RuO(chd) adsorbed on Ru(10-11), chd: 1,3-cyclohexadiene
functional: rev-vdW-DF2
shortest bond from adsorbate Ru to surface Ru: 2.42 Å
shortest bond from adsorbate C to surface Ru: 2.15 Å
shortest bond from adsorbate O to surface Ru: 2.03 Å
longest Ru-C bond length within the adsorbate: 2.26 Å
longest C-C bond length within the adsorbate: 1.53 Å
Ru-O bond length within the adsorbate: 1.94 Å